Computed values

- diamond cubic elemental silicon (space group Fd-3m), Cᵢ–Sb_Si pair, charge +2, spin 1/2, about Cs symmetry, nucleus: Si with 1 C at 1.77 Å and 2 Si at 2.29 Å, 1.77 Å from the atom with the most spin: PBEsol on HSE06 geometries (remark: another electronic state than HSE06's) N↑ − N↓ in the atom's Voronoi cell 0.006 electrons
- monoclinic HfO2 (space group P21/c), interstitial Co, charge +1, spin 1, about Ci symmetry, nucleus: Hf with 7 O at 2.08 to 2.26 Å and 1 Co at 2.48 Å, 2.48 Å from the atom with the most spin, mean of 2 alike: DFT-HSE06 N↑ − N↓ in the atom's Voronoi cell -0.026 electrons, p-orbital spin population in the atom's PAW sphere -0.001 electrons, atomic d spin population ρd (PAW sphere) -0.024 electrons
- alpha-quartz silicon(IV) oxide, B_Si defect, charge 0, spin 1/2, about C1 symmetry, nucleus: Si with 4 O at 1.60 to 1.66 Å, 1.66 Å from the atom with the most spin: DD-PBE0 on HSE06 geometries N↑ − N↓ in the atom's Voronoi cell -0.001 electrons
- beta-trisilicon tetranitride (space group P6₃/m), Feᵢ defect, charge +2, spin 2, about Ci symmetry, nucleus: Si with 4 N at 1.70 to 1.77 Å, 2.84 Å from the atom with the most spin, mean of 2 alike: r2SCAN on HSE06 geometries N↑ − N↓ in the atom's Voronoi cell 0.000 electrons
- sapphire (aluminum(III) oxide), Cu_Al defect, charge +1, spin 1/2, about C1 symmetry, nucleus: Cu with 6 O at 1.86 to 1.99 Å, part of the defect and with the most spin: PBEsol on HSE06 geometries N↑ − N↓ in the atom's Voronoi cell 0.408 electrons
- 4H-carborundum, Ni_Si defect, 4H polytype, charge +1, spin 1/2, on the hexagonal site of Si, about Cs symmetry, nucleus: Ni with 4 C at 1.92 to 1.94 Å, part of the defect and with the most spin: DD-PBE0 on HSE06 geometries N↑ − N↓ in the atom's Voronoi cell 0.561 electrons
- wurtzite gallium mononitride, Tiᵢ defect, charge +3, spin 1/2, about Cs symmetry, nucleus: Ti with 6 N at 1.83 to 2.68 Å and 5 Ga at 2.46 to 2.58 Å, part of the defect and with the most spin: DD-PBE0 on HSE06 geometries N↑ − N↓ in the atom's Voronoi cell 0.824 electrons
- zincblende Si₀.₅Ge₀.₅, V_Si–B_Si pair, an ordered alloy, charge -1, spin 1, about Cs symmetry, nucleus: Si with 4 Ge at 2.40 to 2.41 Å, 9.67 Å from the atom with the most spin, mean of 2 alike: r2SCAN on HSE06 geometries N↑ − N↓ in the atom's Voronoi cell 0.019 electrons
- germanium-I, N_Ge defect, at the measured lattice, charge 0, spin 1/2, about C3v symmetry, nucleus: Ge with 4 Ge at 2.45 to 2.46 Å, 8.26 Å from the atom with the most spin, mean of 6 alike: DD-PBE0 on HSE06 geometries (remark: probably depends on the cell's size; sensitive to the k-mesh) N↑ − N↓ in the atom's Voronoi cell 0.007 electrons
- Si₂N₂O (disilicon dinitride oxide) (space group Cmc2₁), Hᵢ defect, charge 0, spin 1/2, about Cs symmetry, nucleus: Si with 1 O at 1.62 Å and 3 N at 1.72 to 1.73 Å, 2.87 Å from the atom with the most spin, mean of 2 alike: r2SCAN on HSE06 geometries (remark: this charge is never the stable one) N↑ − N↓ in the atom's Voronoi cell -0.001 electrons
- InGaZnO₄ (indium gallium zinc oxide) (space group P2/m), Zn_Ga defect, Ga and Zn ordered in rows, charge +1, spin 1, about Cs symmetry, nucleus: Zn with 5 O at 1.93 to 2.18 Å, part of the defect, 2.07 Å from the atom with the most spin: PBEsol on HSE06 geometries N↑ − N↓ in the atom's Voronoi cell 0.051 electrons